crystal, symmetry, theory, bulk modulus [GPa]
orthorhombic HfTi₃Si₈, "C222, No. 21", PET-OMat-S (machine-learned potential), 135
monoclinic PtPdTe₄, "C2/m, No. 12", PET-MAD-S 1.6 (machine-learned potential), 39